DFT results

| Formula | Space group | System | Theory | Average volume per atom [A^3/atom] |
|---|---|---|---|---|
| orthorhombic ScAlNb$_{2}$O$_{8}$ | C222 | +1.2% (010) biaxial strain | r2SCAN | 12.4 |